{"formula": "a single Ru adatom on Cu(100) with Cr in a quarter of its top layer", "xc": "transition-state theory on RPBE with PBEsol's prefactor", "remark": "not checked against measurements; functionals disagree on its spin; the added element's arrangement is assumed; the prefactor is assumed, and may be tenfold off", "exchange frequency per pathway with a surface atom at 25 °C [s⁻¹]": 0.38, "exchange frequency per pathway with a surface atom at 100 °C [s⁻¹]": 160, "exchange frequency per pathway with a surface atom at 250 °C [s⁻¹]": 160000, "exchange frequency per pathway with a surface atom at 400 °C [s⁻¹]": 7.1e+06}